DFT results

Crystal & Symmetry & System & Functional & Remark & Result \\
\hline
alpha-V2O5 & - & O interstitial, Δμ at the growth limit of lowest defect ΔH_f & r2SCAN+rVV10 with HSE06 band edges & further charges may be stable & formation energy (charge 0, Fermi level at VBM) 1.83 eV; formation energy (charge -2, Fermi level at VBM) 7.10 eV \\
half-Heusler HfCoSb & F-43m, no. 216 & C substitutional on Sb & r2SCAN with HSE06 band edges & - & photoluminescence linewidth at 300 K for recombination of a conduction-band electron with the defect in charge state 0 0.31 eV \\
BaZn(BO3)F & P-6, no. 174 & B vacancy & r2SCAN with HSE06 band edges & further charges may be stable & (−/3−) thermodynamic transition level above the valence band edge 3.31 eV; (−/3−) thermodynamic transition level below the conduction band edge 2.17 eV \\
Sc5Si3 & P63/mcm, no. 193 & silver dissolved at low concentration & DFT-r2SCAN & it replaces Si & dissolution energy at saturation 0.49 eV; volume change 5.9 Å³ per solute atom \\